tantalum dioxyfluoride (TaO2F) in P4/mmm, -3.6% uniaxial strain along [001], other dimensions held | PET-MAD-S 1.6 (machine-learned potential) | lowest optical phonon at the zone centre (negative if imaginary) -128.4 cm⁻¹